Simulation summary

| Crystal | Space group | System | Method | Remark | Result | observed |
|---|---|---|---|---|---|---|
| Be₂B₃ | I4̄ | - | GGA-PBE | - | E_f -0.03 eV/atom | - |
| Tl2Pt3Se4 | P2/m | - | r2SCAN+rVV10 | - | cell volume per atom 23.4 Å³ per atom | - |
| CsAu₃O₄ | Cmmm | spin polarization neglected | r²SCAN | - | D_calc 7.18 g cm⁻³; crystal binding energy relative to isolated atoms 3.22 eV/atom | - |
| LaHI₂ | P6₃/mmc | - | r2SCAN+rVV10 | - | D_calc 5.46 g cm⁻³; decomposition energy (negative if stable) -70 meV/atom; crystal binding energy relative to isolated atoms 3.88 eV/atom | - |
| SrHgHf2O6 | R32 | - | r²SCAN | - | E_f -2.99 eV/atom | - |
| MoCl₅ | Pnna | - | r2SCAN linear response, Monte Carlo | - | T_N (linear response) 67 K | MoCl5 (C2/m): Néel temperature 22 K |
| ilmenite CdSnO₃ | R3̄ | - | r2SCAN+U | - | E_f -1.73 eV/atom | - |
| LiMnCrF₆ | P4̄2₁m | - | a study of an altermagnet's splitting in HSE06 (with r2SCAN+U's k-mesh correction) | from a coarse k-mesh | average altermagnetic splitting ⟨ΔE⟩ from HSE06 0.060 eV | - |
| AlCrO3 | R3c | - | r²SCAN | - | E_f -2.85 eV/atom | - |
| UIrSn₂ | C2/m | - | GGA-PBE | - | E_f -0.20 eV/atom | - |
| NaMn3O4 | Pc | - | r²SCAN | - | calculated energy band gap 0.53 eV | - |
| Fe₃Rh | R3̄m | - | r²SCAN | - | magnetic moment 2.40 μB/atom | Fe0.75Rh0.25 (alloy): saturation moment per atom 2.39 μB (0 K) |